{"compound": "Pd4Au3", "space_group": "Immm", "method": "DFT (r2SCAN)", "perceptual lightness L*": 82, "a* coordinate in CIELAB color space": 1, "b*": 5, "C* value in CIELAB color space": 5}
{"compound": "Na-Ba-Hg compound Na6BaHg2", "space_group": "P4/mmm", "method": "DFT (r2SCAN)", "perceptual lightness L*": 94, "a* coordinate in CIELAB color space": 0.00, "b*": 3, "C* value in CIELAB color space": 3}
{"compound": "La-Ti-Rh-Al compound LaTiRh2Al", "space_group": "I-4m2", "method": "DFT (r2SCAN)", "perceptual lightness L*": 77, "a* coordinate in CIELAB color space": 0.00, "b*": -5, "C* value in CIELAB color space": 5}
{"compound": "Ta3AsSe3", "space_group": "P63/m", "method": "DFT (r2SCAN)", "perceptual lightness L*": 70, "a* coordinate in CIELAB color space": 1, "b*": 6, "C* value in CIELAB color space": 6}
{"compound": "hafnium copper carbide Hf4CuC2", "space_group": "Cmcm", "method": "DFT (r2SCAN)", "perceptual lightness L*": 70, "a* coordinate in CIELAB color space": 3, "b*": 4, "C* value in CIELAB color space": 5}
{"compound": "NbNiB2", "space_group": "Pnma", "method": "DFT (r2SCAN)", "perceptual lightness L*": 78, "a* coordinate in CIELAB color space": 0.00, "b*": 7, "C* value in CIELAB color space": 7}
{"compound": "Sr-Y-Ag compound SrYAg2", "space_group": "P4/mmm", "method": "DFT (r2SCAN)", "perceptual lightness L*": 67, "a* coordinate in CIELAB color space": 3, "b*": -3, "C* value in CIELAB color space": 4}
{"compound": "NiGa3", "space_group": "Pnma", "method": "DFT (r2SCAN)", "perceptual lightness L*": 83, "a* coordinate in CIELAB color space": 0.00, "b*": 3, "C* value in CIELAB color space": 3}
{"compound": "Cr5Os", "space_group": "P4/mmm", "method": "DFT (r2SCAN)", "perceptual lightness L*": 81, "a* coordinate in CIELAB color space": 0.00, "b*": 0.00, "C* value in CIELAB color space": 1}
{"compound": "magnesium manganese gallium carbide MgMn4GaC2", "space_group": "P-6m2", "method": "DFT (r2SCAN)", "perceptual lightness L*": 76, "a* coordinate in CIELAB color space": -4, "b*": 2, "C* value in CIELAB color space": 5}
{"compound": "Sc-Mg-Pt-Zn compound ScMgPtZn", "space_group": "F-43m", "method": "DFT (r2SCAN)", "perceptual lightness L*": 71, "a* coordinate in CIELAB color space": 14, "b*": 8, "C* value in CIELAB color space": 16}
{"compound": "CaRu2Zn2B", "space_group": "P4/mmm", "method": "DFT (r2SCAN)", "perceptual lightness L*": 70, "a* coordinate in CIELAB color space": -3, "b*": -3, "C* value in CIELAB color space": 5}